Calculated properties

ordered Cs1.5Li0.5PaSe3 in C2/m, #12; HSE06; calculated energy gap: 2.2 eV
Zn6CuNiBa2 in Fm-3m, #225; r2SCAN; Ba-site Vzz: 0.00 ×10²¹ V/m²; Ni-site Vzz: 0.00 ×10²¹ V/m²; Cu-site Vzz: 0.00 ×10²¹ V/m²; Zn-site Vzz: -11.1 ×10²¹ V/m²; Zn quadrupolar asymmetry parameter ηQ: 0.00; magnitude of the Zn quadrupole coupling constant: 32.8 MHz
IrSi2 in Fm-3m, #225; r2SCAN; 5d-projected local density of states at the Fermi level per eV per iridium atom: 0.28; 3p-projected local density of states at the Fermi level per eV per silicon atom: 0.23
HfVAl6 in P4/mmm; r2SCAN; density of states at the Fermi energy: 0.26 per eV per atom
Ti5Ba4KO14F in P4/mmm, #123; r2SCAN; hole effective mass in the ab plane: 1.1 m_0
ZrTiCu2 in P4/mmm; r2SCAN; 450 nm reflectance: 43 %; 550 nm reflectance: 51 %; 633 nm reflectance: 54 %; 650 nm reflectance: 54 %
Ni3SiS4 in C2, #5; r2SCAN; mean atoms-in-molecules (AIM) basin volume for Ni: 12.7 Å^3; mean atoms-in-molecules (AIM) basin volume for Si: 6.3 Å^3; mean atoms-in-molecules (AIM) basin volume for S: 22.2 Å^3
ZrPd4As2 in P42/mnm; r2SCAN; cell volume per atom: 17 Å³ per atom
NiCuSe4 in C2/m, #12; r2SCAN (remark: elastically unstable); 44 component of the elastic stiffness tensor in Voigt notation: -5.2 GPa; 55 component of the elastic stiffness tensor in Voigt notation: 27.7 GPa; 66 component of the elastic stiffness tensor in Voigt notation: 38.5 GPa; 15 component of the elastic stiffness tensor in Voigt notation: -4.3 GPa; 25 component of the elastic stiffness tensor in Voigt notation: -2.7 GPa; 35 component of the elastic stiffness tensor in Voigt notation: -17.3 GPa
Zn2Mg2CsP3 in P-4m2, #115; r2SCAN shifted to the HSE06 gap; n(E ⊥ c) at 589 nm: 3.06; refractive index for 589 nm light polarised parallel to the c-axis: 2.95
In5Pd3Ca in Cmcm, #63; r2SCAN; ωp: 3.90 eV; square root of the mean-square Fermi velocity: 6.09 ×10⁵ m/s; ρλ: 21.2 ×10⁻¹⁶ Ω m²; plasma frequency along the direction where it is lowest: 2.82 eV; maximum plasma frequency: 4.78 eV; ρ × λ (best axis): 15.1 ×10⁻¹⁶ Ω m²
Ni2NbZrGe4 in P4mm, #99; r2SCAN; 4d-projected local density of states at the Fermi level per eV per zirconium atom: 0.64; 4d-projected local density of states at the Fermi level per eV per niobium atom: 0.57; 3d-projected local density of states at the Fermi level per eV per nickel atom: 0.41; 4s-projected local density of states at the Fermi level per eV per germanium atom: 0.010; 4p-projected local density of states at the Fermi level per eV per germanium atom: 0.13